Within r²SCAN+U, monoclinic MnBa2F7 in P2_1/c is found to have a magnetic moment of 0.0 μB/atom. Within r²SCAN+rVV10, orthorhombic NbAuSbTe4 in Amm2 is found to have a volume of 29 Å³/atom. monoclinic Ga4Si5O15 in C2 (no spin) was studied in r²SCAN, where its volume equals 13 Å³/atom. The (0001) surface plane of trigonal Nb3FeCo2Te6 in P31m was studied in r²SCAN+rVV10, where its surface energy equals 0.2 J/m2.